1. Ti$_2$HfC$_3$ in Immm, NSP calculation: r2SCAN meta-GGA V/N 11.0 Å3/atom
2. Ga$_4$GeAs$_2$Te in I$\bar{4}$2m: Boltzmann equation in r2SCAN+rVV10 proportion of κ$_L$ due to wave-like phonon tunnelling at 300 K (Boltzmann equation, r2SCAN) 0.72 %, lattice thermal conductivity anisotropy ratio κ$_{max}$/κ$_{min}$ at 300 K (BTE, r2SCAN) 1.14, lowest directional κ$_L$ at 300 K (r2SCAN, phonon BTE) 15.29 W m-1 K-1, r2SCAN Boltzmann-equation mean phonon linewidth relative to frequency at 300 K 0.68 %, average lattice thermal conductivity at 300 K from the Boltzmann transport equation with r2SCAN 16.71 W m-1 K-1
3. Mn$_2$Co$_2$MgO$_8$ in Imm2: HSE06 hybrid DFT calculated band gap E$_g$ 2.99 eV
4. L12 Ru$_3$Nb in Pm$\bar{3}$m: r2SCAN meta-GGA shear modulus G 134 GPa, Young's modulus E 349 GPa
5. LiMnTiO4 in P4322: HSE06 hybrid DFT calculated E$_g$ (direct) 3.12 eV
6. Ta$_2$Zr$_3$C$_5$ in R$\bar{3}$m: r2SCAN meta-GGA V/N 12.2 Å3/atom
7. BaPd4Bi2 in I4/mcm: r2SCAN meta-GGA formation energy from the elements -0.51 eV atom⁻¹
8. KGaSb4 in Pnma: r2SCAN meta-GGA shear modulus G 17 GPa, Young's modulus E 41 GPa
9. wurtz-stannite HgCu$_2$SiS$_4$: AMSET without the carriers' screening of phonons (r2SCAN's bands fitted to HSE06's, with spin-orbit coupling) relative contribution of polar optical phonons to hole scattering in the pure crystal at 600 K 97 %, best-to-worst-axis S²σ ratio at 600 K from AMSET, at the hole concentration that maximises the best-axis S²σ 3.0, (S²σ)_max for hole doping along the highest-PF axis (AMSET, T = 600 K) 14.5 μW/(cm K²), σ (p = 10¹⁹ cm⁻³, 600 K, AMSET) 8 S/cm, AMSET-calculated mobility at 600 K for a hole concentration of 10¹⁹ cm⁻³ 5 cm2/V·s
10. InNaSe$_2$ in Fd$\bar{3}$m: HSE06 hybrid DFT calculated band gap E$_g$ 1.94 eV
11. In$_3$Au$_3$Pd$_2$ in P$\bar{6}$2m: r2SCAN+rVV10 V/N 18.1 Å3/atom
12. NiCo$_6$Ti in Fm$\bar{3}$m: r2SCAN meta-GGA shear modulus G 85 GPa, Young's modulus E 222 GPa
13. NiBaTeO$_6$ in P312, temperature: 300, mass of: Ba, mass: 40.0: Boltzmann equation in r2SCAN+U, with Ba's mass set to 40 κ$_l$,avg (300 K, BTE, r2SCAN+U, mass of one element modified) 11.36 W m-1 K-1, lattice thermal conductivity along the most conductive direction at 300 K from the Boltzmann transport equation (r2SCAN+U, atomic mass of one element changed) 14.30 W m-1 K-1, smallest principal value of the lattice thermal conductivity tensor at 300 K from the Boltzmann transport equation with r²SCAN+U and a modified mass for one element 5.48 W m-1 K-1, r²SCAN+U Boltzmann-transport phonon thermal conductivity anisotropy factor (maximum/minimum) at 300 K with one element's atomic mass altered 2.61, average κ$_L$ without isotope scattering at 300 K (r2SCAN+U BTE, one element's mass changed) 11.53 W m-1 K-1, average phonon linewidth-to-frequency ratio at 300 K from the r2SCAN+U Boltzmann transport equation with the mass of one element modified 0.82 %
14. SrN$_6$ in Fddd: a calculation of effective masses (r2SCAN on HSE06's structure, without spin-orbit coupling) conduction-band density of states effective mass 1.02 m₀, hole DOS mass 18.42 m₀, mean hole effective mass m$_h$* 5.34 m₀, smallest splitting between the lowest and next conduction bands near the conduction band minimum 0.57 eV, electron effective mass in the lightest direction 0.58 m₀, m*$_e$ along the heaviest axis 2.82 m₀
15. Ag$_3$RbCs$_2$P$_2$ in R$\bar{3}$m, temperature: 300, mass of: Cs, mass: 39.1: Boltzmann equation in r2SCAN+rVV10, with Cs's mass set to 39.1 orientation-averaged phonon thermal conductivity at 300 K from the Boltzmann transport equation using r²SCAN and a modified mass for one element 0.50 W m-1 K-1, r2SCAN Boltzmann-transport lattice thermal conductivity κ$_l$ along the best-conducting direction at 300 K after mass substitution on one element 0.52 W m-1 K-1, lowest directional κ$_L$ at 300 K (r2SCAN, phonon BTE, mass of one element altered) 0.46 W m-1 K-1, κ$_L$,max/κ$_L$,min at 300 K (r²SCAN, BTE, mass of one element modified) 1.12, κ$_{lat}$ (avg., isotopically pure, 300 K, r2SCAN-BTE, mass of one element modified) 0.50 W m-1 K-1, mean fractional linewidth ⟨Γ/ω⟩ at T = 300 K from the phonon BTE (r2SCAN, one element assigned a different mass) 6.18 %
16. CrOF in Pmn2$_1$: Boltzmann equation in r2SCAN+U coherence fraction κ$_C$/κ$_L$ at 300 K (r2SCAN+U, BTE) 2.00 %, mean relative phonon linewidth at 300 K (BTE, r2SCAN+U) 0.80 %